When Fe3PtNi4 [C2/m] is calculated with HSE06 (remark: doubtful: it includes the strain energy of another functional's geometry), the enthalpy of formation is -0.25 eV/atom.
When NiRhCu6 [P4/mmm] is calculated with PBEsol, the enthalpy of formation is 0.04 eV/atom.
We ran PET-MAD-S 1.6+D3(BJ) (machine-learned potential) on C11H24Cl6Tl2Te2 [P-1] and found that its enthalpy of formation is -0.28 eV/atom.
We ran PET-OMat-S (machine-learned potential) on HgTe [P42/mnm] and found that its enthalpy of formation is -0.13 eV/atom. Experimentally, HgTe (cubic, F-43m) has a formation enthalpy of -32.2 kJ/mol (298 K).
We ran vdW-DF on LaNi2C4 [I41/amd] (remark: doubtful: it includes the strain energy of another functional's geometry) and found that its enthalpy of formation is 0.63 eV/atom.
We ran MS-PBEl on Fe2TlS2 [I4/mmm] and found that its enthalpy of formation is -0.20 eV/atom.
We ran HSE06 on Li5Ge [R32] and found that its enthalpy of formation is -0.22 eV/atom.
When TiAg5 [Cmmm] is calculated with LDA (remark: doubtful: it includes the strain energy of another functional's geometry), the enthalpy of formation is 0.12 eV/atom.
When MoRuCo [P63/mmc] is calculated with r2SCAN-L, the enthalpy of formation is 0.03 eV/atom.
We ran HSE06 on BeAu2SiTe4 [I-42m] (remark: doubtful: it includes the strain energy of another functional's geometry) and found that its enthalpy of formation is -0.12 eV/atom.
When HfFeHg4 [F-43m] is calculated with vdW-DF2 (remark: doubtful: it includes the strain energy of another functional's geometry), the enthalpy of formation is 0.81 eV/atom.
When TiSeS [P-4m2] is calculated with r²SCAN, the enthalpy of formation is -1.39 eV/atom.
We ran PBEsol on MgZnPI [Pmm2] and found that its enthalpy of formation is -0.55 eV/atom.
We ran MS2 on Cs2KVI6 [Fm-3m] (remark: doubtful: it includes the strain energy of another functional's geometry) and found that its enthalpy of formation is -1.29 eV/atom.
We ran PBEsol on Y2AsTe [R-3m] and found that its enthalpy of formation is -1.57 eV/atom.
We ran LDA on Pt5InAl4 [P4/mmm] and found that its enthalpy of formation is -0.87 eV/atom.
We ran r2SCAN+rVV10 on CCl2Se4 [Pna2_1] (remark: doubtful: it includes the strain energy of another functional's geometry) and found that its enthalpy of formation is 0.02 eV/atom.
We ran PET-OMat-S (machine-learned potential) on TiVCu [Cmmm] and found that its enthalpy of formation is 0.00 eV/atom.
When InBPSb [Pmmm] is calculated with mBEEF (remark: doubtful: it includes the strain energy of another functional's geometry), the enthalpy of formation is 1.04 eV/atom.
When CoReS4 [Cmmm] is calculated with PBEsol, the enthalpy of formation is -0.27 eV/atom.
We ran LDA on AgCuHgGeTe4 [Ama2] (remark: doubtful: it includes the strain energy of another functional's geometry) and found that its enthalpy of formation is 0.10 eV/atom.
We ran MACE-MPA-0+D3(BJ) (machine-learned potential) on LiTlO [C2/m] and found that its enthalpy of formation is -1.30 eV/atom.
When K2SCl4I2 [I4/mmm] is calculated with PBEsol, the enthalpy of formation is -0.95 eV/atom.
We ran LDA on Cs2CdSnTeSe3 [Cmm2] (remark: doubtful: it includes the strain energy of another functional's geometry) and found that its enthalpy of formation is -0.75 eV/atom.
When PuPt [Cmcm] is calculated with MACE-MPA-0 (machine-learned potential), the enthalpy of formation is -0.89 eV/atom.
When Li2SrSnSe4 [I-42m] is calculated with LAK (remark: doubtful: it includes the strain energy of another functional's geometry), the enthalpy of formation is -1.28 eV/atom.
We ran MACE-MPA-0 (machine-learned potential) on Ti2Ni5 [R-3m] and found that its enthalpy of formation is 0.06 eV/atom.
We ran r²SCAN on Ti8Ni [I4/mmm] and found that its enthalpy of formation is 0.01 eV/atom.
We ran LDA on K2GeBr6 [I4/m] and found that its enthalpy of formation is -1.39 eV/atom.
We ran LDA on Ti2MnFeIr2Al2 [P-4m2] and found that its enthalpy of formation is -0.78 eV/atom.
When Ti3NbSe8 [P-6m2] is calculated with MS-PBEl (remark: doubtful: it includes the strain energy of another functional's geometry), the enthalpy of formation is -0.95 eV/atom.
When TlAuSe [Cmcm] is calculated with LDA, the enthalpy of formation is -0.11 eV/atom.